DFT results

We ran hybrid DFT (HSE06) on interstitial O near the interface of amorphous SiO2 on amorphous InGaZnO4 (model 2) (in amorphous InGaZnO4, 4.0 Å from interface 2, coordinated by 2 In and 1 Zn in charge state +1 and by 2 In and 1 Zn in charge state -2) (remark: one site in one model; the defect moves or rebonds away from this site; this method missed its lab check) and found that its isotropic part of the 17O hyperfine tensor at the atom with the largest spin, charge state +1 is -54.9 MHz.
When an O vacancy with Mg in place of Hf beside it near the interface of amorphous HfO2 on amorphous SiO2 (depth in a-HfO2 = 1.2 Å, relative to interface 1) is calculated with hybrid DFT (HSE06) (remark: one site in one model; this method missed its lab check), the isotropic part of the 17O hyperfine tensor at the atom with the largest spin, charge state +1 is -45.6 MHz.